DFT results

With r²SCAN+rVV10//rev-vdW-DF2, we obtain for TaF* dissociation to Ta* + F* on Al-terminated Al₃Ta(110) at a preadsorbed C density of 9.3 nm⁻² (supercell area of 1.4 nm²) (remark: the same calculation in rev-vdW-DF2 missed its lab check on clean surfaces' barriers; the layer has a lower arrangement that the search missed; the barrier may be too high, as the path starts above the reactants' lowest state; the saddle has no imaginary mode on a rigid slab; the surface itself rearranges; counts from the reactant's rearranged layer; the top may be too high, as its layer is in a higher form than the reactant's; the search may have missed a lower arrangement of the layer; may include a further rebuilding of the surface; the barrier may be too low, as DFT didn't follow the whole path) a change in transition-state energy from the clean surface, with both energies relative to the gas of -1.65 eV.

With HSE, we obtain for As on Al's site near the interface of Al2O3 on cation-terminated In0.5Ga0.5As(001) (1.5 Å into the amorphous Al2O3 from interface 1, the upper cation-terminated (001) face of In0.5Ga0.5As against Al2O3, at a site bonded to 4 O) (remark: one site in one model; one charge is only metastable; includes a wider rearrangement of the stack; not converged with the cell's size; this method missed its lab check; includes rebonding) an E_T,vert(-2→-1) − E_V(In₀.₅Ga₀.₅As) of 1.03 eV, an E_relax after vertical transition (-2 → -1) of 0.50 eV and a configuration coordinate displacement ΔQ for the -1/-2 transition of 4.6 amu^½ Å.

Calculations on the reaction O-Ta(NMe2)4* + H2O → O-Ta(NMe2)3(OH)* + HNMe2 (co-reactant's ligand exchange; following O-H* + Ta(NMe2)5 → O-Ta(NMe2)4* + HNMe2; the grafted Ta is bonded to one O and one OH of the surface) on hydroxylated m-HfO₂(-111), OH_t = 2.3 nm⁻² and OH_br = 2.3 nm⁻² (t = terminal, br = bridging) (1.31 nm² supercell) with HSE06-D3(BJ)//r²SCAN+rVV10 (remark: not checked against measurements; includes a rearrangement after desorption) yield an E_des of the gaseous product of -0.89 eV.

Calculations on Sn-doped polar orthorhombic HfO₂ (Pca2₁) with Sn on 6.25% of cation sites ((111) layer under equibiaxial strain of -2%, one Hf₃₀Sn₂O₆₄ special quasi-random cell, domain-wall-free switching through Pbcm with oxygen displaced across the cation layers) with LDA (remark: the same calculation in r2SCAN+rVV10 missed its lab check; real films switch at far lower fields) yield an intrinsic coercive field from the maximum slope of the switching path, forward of 19.8 MV/cm and an intrinsic switching field from the maximum slope of the energy path, backward of 18.4 MV/cm.

With r²SCAN ΔSCF on r²SCAN+rVV10 geometries, we obtain for a Si atom (in C3H7Si; bonded to 3 C, and to 4 Ti of the surface) of reacted SiMe3Cl (split into C3H7Si (on Ti), 2 × H (on Ti) and Cl (on Ti)) on bare Ti(0001) surface (adsorbate coverage of 0.84 per nm²) (remark: its lab check passed, but had no case like this; other products may be lower) an E_B(Si 2p3/2) (E_F = 0, calibrated to one experimental line) of 99.98 eV.

Calculations on SiH₂I₂ adsorbed on (100)-oriented, Co/Si-terminated CoSi after prior adsorption of 3.4 CO per nm² (supercell area of 1.17 nm²) with optB88-vdW//rev-vdW-DF2 (remark: the same calculation in rev-vdW-DF2 missed its lab check on clean surfaces; an adsorbed state may be short-lived) yield an E_ads (negative if bound) of -2.34 eV.

Calculations on a B atom (in BF2; bonded to 2 F, and to N of the surface) of reacted BF3 (split into BF2 (on N and Si) and F (on Si)) on β-Si₃N₄ (0001) surface without adsorbates (adsorbate coverage of 0.67 per nm²) with r²SCAN on r²SCAN+rVV10 geometries (remark: the surface is metastable, as it has a lower form; other products may be lower; less sure, as electrons probably drifted into a level that the hole pulls down) yield an atoms-in-molecules (AIM) charge on B with the core vacancy present and its charge counted of 1.85 e and an increase in the adsorbate's Bader electron population with the core hole (an overestimate of the charge transfer) of 1.06.

Calculations on wurtzite-type AlN with lithium substituted on 12.5% and tantalum on 12.5% of the cation sites (cell relaxed to zero stress, single Al₃₆Li₆Ta₆N₄₈ SQS, lowest-energy polarization inversion path found with no imposed uniformity, 48 f.u.) with r²SCAN (remark: not checked against measurements) yield an activation barrier for ferroelectric switching of 12.1 meV per formula unit.

Calculations on the band of the C-H stretch of CH2 bonded to two C (the highest in wavenumber of 3 such; 2 modes per cell) at the reacting site after the step Ru(EtCp)2 → C14H17Ru* + H* (Ru(EtCp)2 dissociates at a C-H bond of an ethyl's CH3) on Ir(111) covered by a quarter monolayer of fcc-hollow O in a (2×2) structure (1.0 nm² surface cell) with r²SCAN+rVV10 (remark: the product may have lower forms) yield a d_avg of the bonds involved in the stretching mode of 1.099 Å and a bond-parallel Cartesian force constant k_∥ between the two bonded atoms of 28.5 eV/Å².

Calculations on an N atom (bonded to C and N, and to Zr of the surface) of intact adsorbed 1,2,4-triazole on surface-hydroxylated m-ZrO₂(-111) (4.5 OH_br/nm²) (adsorbate coverage of 0.75 per nm²) with PBEsol ΔSCF on r²SCAN+rVV10 geometries (remark: not checked against measurements) yield a core-level N 1s binding-energy shift (relative to N bonded to C and N in gaseous triazole) of -0.75 eV.

With rev-vdW-DF2, we obtain for Rh(cyclo[C(CHCH3)CHCHCHCH])(cod) adsorbed on Rh(100) (cod: 1,5-cyclooctadiene) (remark: an adsorbate's ring lies on the surface, and has nearly left its metal; some starts fell apart, so it may be short-lived) a nearest-neighbour distance from adsorbate Rh to surface Rh of 2.67 Å, a minimum adsorbate–surface C–Rh distance of 2.10 Å, a minimum adsorbate–surface H–Rh distance of 1.89 Å, a maximum Rh–C bond distance in the adsorbate of 2.22 Å, a r_max(C–C), adsorbate-internal bonds of 1.54 Å and a carbon–hydrogen bond length in the adsorbate of 1.17 Å.

With HSE06 on r²SCAN geometries, we obtain for an O atom (bonded to 2 Ga and 1 Zn; 2.69 Å from the defect) at an O vacancy holding one H (charge +1; as H on metal; the missing O was bonded to 3 Ga; nearest metals Ga at 1.6 Å, Ga at 2.2 Å, Ga at 2.7 Å, Zn at 3.2 Å and Ga at 3.5 Å) in amorphous Ga-Zn oxide (Ga:Zn = 2:1) (remark: such values missed their lab check; a learned potential made the glass) a ¹⁷O QCC (C_Q) of 4.17 MHz.

Calculations on an O vacancy near the interface of amorphous ZrO2 on amorphous SiO2 (4.0 Å into the amorphous ZrO2 from interface 2, at a site bonded to 3 Zr) with HSE (remark: one site in one model; shallow levels aren't counted; a nearby site is lower; a lower state of another sort isn't counted; a charge that is stable in HSE06 wasn't tried in r2SCAN; a lower structure may be missing) yield a most stable defect charge state with the Fermi energy at the amorphous ZrO₂ valence-band edge of 2 e and a stable defect charge for the Fermi level at the bottom of the conduction band of amorphous ZrO₂ of -1 e.

Calculations on an H atom (of a hydroxyl; nearest O at 0.974 and 1.84 Å; its O has Zn at 2.05 Å (which has 5 O), Zn at 2.05 Å (4 O)) at interstitial H (charge -1; as a hydroxyl; nearest metals Zn at 2.5 Å, Zn at 2.7 Å, In at 2.8 Å, In at 2.8 Å and In at 3.0 Å) in amorphous In-Zn oxide (In:Zn = 1:1) with HSE06 on r²SCAN geometries (remark: such values missed their lab check, which had only other elements; a learned potential made the glass; it may ionize in a larger cell; metals trap two of the electrons, and in HSE06 such forms are almost never as stable as charge +1) yield a C_Q (e²qQ/h) of ²H of 0.263 MHz and a quadrupolar asymmetry of 0.04.

Calculations on Niᵢ in 4H-carborundum [P6₃mc] with DD-RSH-CAM (remark: a lower state may be missing; this method missed its lab check on levels) yield a ZPL (h⁺ capture at q = 0) of 1.67 eV, an E_rel (h⁺ capture at q = 0) of 0.43 eV, a mean phonon energy ħω for hole capture at q = 0 of 90 meV, a Huang–Rhys factor S (lower bound, hole capture, q = 0) of 4.8, a classical activation energy for non-radiative capture of a hole by the defect with charge 0 of 0.89 eV and a peak emission energy E_em for hole capture at charge 0 (if radiative) of 1.24 eV.

With PBEsol ΔSCF on r²SCAN+rVV10 geometries, we obtain for a C atom (bonded to 3 H and O; one of 3 alike) of intact adsorbed SiPh(OMe)3 on bare Mo(110) surface (adsorbate coverage of 0.65 per nm²) (remark: its lab check passed, but had no case like this) an E_B(C 1s) (E_F = 0, calibrated to one experimental line) of 286.55 eV.

Calculations on P on O's site in tetragonal PbTiO3 [P4mm] (on the 2c site with 2 Ti neighbours at a mean 1.97 Å, with the pure elements as reservoirs) with rev-vdW-DF2 with HSE06 band edges (remark: an unsure finite-size correction; not checked against measurements) yield a most stable charge state with the Fermi level at midgap of 5 e.

Calculations on an O atom (bonded to 1 Ga and 3 Zn; 3.81 Å from the defect) at interstitial H (charge +1; as a hydroxyl; nearest metals Zn at 2.5 Å, Ga at 2.5 Å, Zn at 2.5 Å, Zn at 2.6 Å and Zn at 2.7 Å) in non-crystalline Ga-Zn oxide of metal composition Ga:Zn = 1:5 with LAK on r²SCAN geometries (remark: such values missed their lab check; a learned potential made the glass) yield a ¹⁷O QCC (C_Q) of -2.74 MHz.

Calculations on the (Hf_{Y} + Hf_{Y}) complex in C-type yttrium(III) oxide (charge -1, spin 1/2, on the Y site with 6 O at a mean 2.28 Å and the Y site with 6 O at a mean 2.28 Å, about C1 symmetry, nucleus: Y with 6 O at 2.27 to 2.39 Å, with the most spin) with HSE yield a Voronoi atomic spin population ρ of 0.171 electrons, a PAW-sphere s spin population of the atom of 0.008 electrons, a l = 1 component of the spin population in the atom's PAW sphere of 0.028 electrons, an integrated d spin density inside the atomic PAW sphere of 0.075 electrons and a f-electron spin density integrated over the atomic PAW sphere of 0.004 electrons.

Calculations on the recoil ejection of SiF from the surface of SiO₂(101) (α-cristobalite) with a surface F density of 4.9 nm⁻² (kick 50° from the outward normal at a random open azimuth to the group SiF as a whole, which has 3 Si-O bonds to the surface and whose Si lies 1.45 Å below the highest atom, 1.63 nm² cell at 0 K, one trajectory after a recoil of 29.55 eV) with r²SCAN molecular dynamics yield a restoring force on the SiF group at t = 7.44 fs of 8.58 eV/Å, a restoring force on the SiF group at t = 17.27 fs of 5.45 eV/Å, a restoring force on the SiF group at t = 28.75 fs of 1.72 eV/Å, a restoring force on the SiF group at t = 40.65 fs of 1.17 eV/Å, a restoring force on the SiF group at t = 55.91 fs of 1.43 eV/Å and a restoring force on the SiF group at t = 71.71 fs of 1.63 eV/Å.

Calculations on gaseous Co(Me-amd)(HCOO) (Me-amd: N,N'-dimethylacetamidinate) with ωB97X-D3(BJ) yield a permanent dipole moment of 3.47 D.

With r²SCAN ΔSCF, we obtain for an O atom (neighbours Zn at 2.09 Å (which has 3 O), In at 2.11 Å (5 O), In at 2.11 Å (5 O), In at 2.33 Å (6 O); 2.56 Å from the defect) at interstitial H (charge -1; as H on metal; nearest metals Zn at 1.6 Å, In at 1.9 Å, In at 2.8 Å, Ga at 3.1 Å and In at 3.4 Å) in amorphous In-Ga-Zn oxide (In:Ga:Zn = 3:2:1) (remark: not checked against measurements; a learned potential made the glass; usually not the lowest form at this charge; includes a lasting rearrangement of the glass; without the cell's charged background, about 0.2 eV higher per unit of positive charge) a ΔE_B(O 1s) with respect to the pristine-film O average of 0.11 eV.

With DD-r²SCAN, we obtain for the (Mg_{Al} + Zr_{Al}) complex in α-aluminium oxide [R-3c] (ground-state configuration in each charge state) (remark: not checked against measurements) a lowest eigenvalue of the elastic dipole tensor in charge state 0 (positive for lattice expansion) of 21.3 eV, an intermediate principal elastic dipole component, charge 0 (sign convention: positive = expansive) of 25.3 eV and a largest principal value of the elastic dipole tensor in charge state 0 (positive for lattice expansion) of 27.7 eV.

With r²SCAN+rVV10, we obtain for the reaction Zr(THF)* + THF(g) → Zr(THF)2* at the added Zr atom (originally bonded to 6 F) on β-ZrF₄(100) with one additional formula unit of ZrF₄ (1.54 nm² supercell) (remark: not checked against measurements; a state may be metastable) a reaction energy ΔE for taking up the ligand of -1.48 eV.